Compound & Symmetry & Case & Functional & Remark & Result \\
\hline
unsupported orthorhombic GeO$_{2}$(001) film (α-PbO$_{2}$ type, Pbcn, 10 cation layers) & - & indexing cell: 4.3 × 5.3 × 4.8 Å, adsorbates: none & r2SCAN+rVV10 & not checked against measurements & surface stress along the cell's 4.30 Å edge (positive if tensile) -0.68 N/m; surface stress perpendicular to the cell's 4.30 Å edge (positive if tensile) -5.52 N/m \\
indium zinc oxide (amorphous, 1 In per 5 Zn) & - & In atom (bonded to 4 O; to 5 O without the defect; 2.40 Å from the defect) at an O vacancy holding one H (charge +1; as H on metal; the missing O was bonded to 1 In and 3 Zn; nearest metals Zn at 2.1 Å, Zn at 2.2 Å, Zn at 2.4 Å, In at 2.4 Å and Zn at 3.1 Å) & LAK on r2SCAN geometries & such values missed their lab check, which had only other elements; a learned potential made the glass & quadrupole coupling C_Q of ¹¹⁵In -146 MHz \\
bare Mo(110) & - & band of the in-plane vibration of H bonded to three Mo (mixed with the up-and-down vibration of H bonded to three Mo; 2 modes per cell) at the reacting site after the step Me* → CH2* + H* (earlier: Me is adsorbed alone), 1.1 nm² cell & DFT (PBEsol) & such values missed their lab check in r2SCAN+rVV10; the product may have lower forms & harmonic wavenumber (intensity-weighted mean) 822 cm-1 \\
Sc on S's site in free-standing monolayer 2H-MoS2 & - & - & hybrid DFT (HSE06) & - & most stable charge with Fermi level in mid gap 0.00 e; highest stable charge 1 e; lowest stable charge -1 e \\
monoclinic HfO2 & P21/c & W on Hf's site next to a vacancy of O, charge -2, spin 1, on the O site with 3 Hf at a mean 2.08 Å, about C1 symmetry, nucleus: Hf with 6 O at 2.07 to 2.40 Å and 1 W at 2.77 Å, 2.77 Å from the atom with the most spin & DD-PBE0 on HSE06 geometries & hardly checked against measurements for such a metal; the ground state is unsure; the isotropic part lacks core polarization & isotropic ¹⁷⁷Hf hyperfine coupling a -11.4 MHz; axial ¹⁷⁷Hf hyperfine coupling b (A∥ = a + 2b) 2.35 MHz \\
m-ZrO$_{2}$ ($\bar{1}$11) slab in vacuum (P21/c, 6 cation layers) & - & with 2 H2O taken up on each face, doped with 2 N for O and 1 O vacancy per 44 Å² cell, dopants in the middle layers & r2SCAN+rVV10 & not checked against measurements & solution energy (taking up NH3 and giving off H2O) 3.246 eV per N \\
GaAl$_{3}$P$_{4}$ & P$\bar{4}$3m & substitutional Re on the Ga site, ordered phase of the alloy & hybrid DFT (HSE06) & spin-orbit coupling matters here, and is left out; less sure for a partly filled d or f shell & transition level above valence band (+1/0) 0.86 eV; transition level below conduction band (+1/0) 1.44 eV; transition level above valence band (0/-1) 2.13 eV; transition level below conduction band (0/-1) 0.18 eV \\
O$_{3}$* → O$_{2}$* + O* on Rh(211) precovered with 2.8 CH$_{2}$CHCH$_{2}$/nm² & - & lateral cell area: 1.07 nm² & harmonic transition-state theory on RPBE//rev-vdW-DF2 & the layer rearranges into a higher form than its reference, and a lower one may exist; no saddle, as the path falls straight to the products & log10 of the backward rate constant in s⁻¹ (300 °C, per site at unit coverages) -6.9; log10 of the reaction probability per collision from the gas (300 °C, if the layer doesn't block it) 0.0 \\
bilayer of BiTeCl (Cl-Bi-Te from the bottom) on BiTeCl (Te-Bi-Cl from the bottom) sliding from AbC AbC to AbC BcA stacking & - & stacking listed bottom to top, anions in uppercase & optB86b-vdW & not checked against measurements & lattice constant (fixed at the lone layer's) 4.236 Å \\
a shorted capacitor of polar (Pca21) ZrO2 (001) between Hf(0001) electrodes & - & 8 cation planes thick, hcp Hf strained to fit the film, abrupt single-domain model, polarization counted from cubic fluorite & PBEsol on r2SCAN+rVV10 geometries & the same calculation in r2SCAN+rVV10 missed its lab check; includes any change in the interface's bonding & change in the electron barrier on polarization switching (pointing away from the electrode minus toward it) 0.15 eV \\
amorphous Ga-Zn oxide (Ga:Zn = 1:1) & - & Ga atom (bonded to 5 O at 1.85 to 2.18 Å), defect-free, quenched sample 5 & r2SCAN with semicore states & such values missed their lab check; a learned potential made the glass & quadrupole coupling C_Q of ⁷¹Ga -19.2 MHz \\
reaction Hf(N(CH3)2)* → Hf(CH3NCH2)* + H* on Si-terminated HfSi(210) (axes b < c < a) & - & - & RPBE//rev-vdW-DF2 & the barrier may be too low, as DFT didn't follow the whole path & activation barrier from the adsorbed reactant 0.59 eV \\
amorphous In-Ga-Zn oxide (In:Ga:Zn = 3:1:1) & - & In atom (bonded to 4 O and 1 H; to 5 O without the defect; 2.02 Å from the defect) at an O vacancy holding two H (charge +2; as one H on metal and a hydroxyl; the missing O was bonded to 2 In and 1 Ga; nearest metals Ga at 1.7 Å, In at 2.3 Å, In at 2.9 Å, In at 3.3 Å and Zn at 3.4 Å) & HSE06 on r2SCAN geometries & such values missed their lab check, which had only other elements; a learned potential made the glass; includes a lasting rearrangement of the glass & quadrupole coupling C_Q of ¹¹⁵In -340 MHz \\
TiSi$_{2}$ & Cmcm & substitutional La on the Ti site & RPBE on r2SCAN geometries & not checked against measurements & solution energy (against bulk La and bulk Ti) 2.96 eV \\
OH-terminated 4H-SiC(0001) (one OH per surface Si atom) & - & band of the torsion of CH3 bonded to Si (mixed with the skeletal bend at Si bonded to three C and O; 2 modes per cell) at the reacting site after the step O-H* + SiMe3(NMe2) → O-SiMe3* + HNMe2, A$_{cell}$ = 1.0 nm² & rev-vdW-DF2 & not checked against measurements; an idealized termination; the product may have lower forms; less sure, as it couples to atoms that were held & infrared intensity (per cell, field normal to the surface) 1.4 km/mol \\
the gas-phase dissociative ionization e⁻ + SnCl(NMe2) → SnCl + NMe2⁺ (rearranged) + 2 e⁻ & - & - & B2GP-PLYP-D3(BJ)//ωB97X-D3(BJ) & not checked against measurements & thermochemical threshold energy at 0 K 8.60 eV \\